Compound	Symmetry	Case	Method	Remark	Highest phonon wavenumber at q = 0 (without LO–TO splitting) [cm^-1]
Al2Cu	P-3m1	-2% biaxial strain in the (0001) plane	EAM (force field)	without LO-TO splitting	327
Cs2PbF6	Fm-3m	on the lattice of Cs2GeF6	GGA-PBE	without LO-TO splitting	473
SrCdZnAs2	P3m1	+3% biaxial strain parallel to (0001)	r2SCAN+D4	without LO-TO splitting	178
ordered Hg0.5Zn0.5S	P3m1	uniaxial [0001] strain of +0.8%	GGA-PBE	without LO-TO splitting	303